Simulation summary

LDA run on IrPdZnSn intermetallic (No. 119), (100) surface, 6.2 Å thin film finished: WF = 4.5 eV